First-principles data

## Ir (space group #225), substitutional Pd (Ir site) at the 1/2⟨110⟩ dislocation of edge character, 1/2⟨110⟩(111) slip system, dislocation line along ⟨112⟩, one defect every 9.4 Å along the dislocation
PBEsol results
distance from Pd to its nearest atom (at the core): 2.64 Å
Löwdin charge of Pd (at the core): 0.20 e
distance of its best site from the core's centre: 3.5 Å
excess Voronoi volume of its best site in the clean core: 8.3 %